Calculated properties

formula; case; functional; remark; result
Zn on Ti's site in amorphous Ti35Al15N50; mean over sites; r²SCAN; "not checked against measurements; a learned potential made the glass; other atoms move most in some hops; only 2 sites gave a value; sites were chosen for an easy hop of the host's atom"; barrier to hop into a neighbouring Ti vacancy 0.57 eV
P on Ti's site in amorphous TiB2; mean over sites; PBEsol on r²SCAN geometries; "not checked against measurements; a learned potential made the glass; some hops end in hardly any well; sites were chosen for an easy hop of the host's atom"; barrier to hop into a neighbouring Ti vacancy 0.48 eV
amorphous TiSi with one Ti atom replaced by In; mean over sites; r²SCAN; "not checked against measurements; a learned potential made the glass; only 2 sites gave a value; sites were chosen for an easy hop of the host's atom"; "barrier to hop into a neighbouring Ti vacancy 0.23 eV; activation energy of the vacancy hop relative to Ti's own (barrier difference less binding) -0.70 eV"